Calculations on the etch reaction AlF3(s) + 2 N2H4(g) → AlF3(N2H4)2(g) of bulk AlF3 (R-3c) with r2SCAN+rVV10 yield an overall reaction energy per atom removed of 0.40 eV.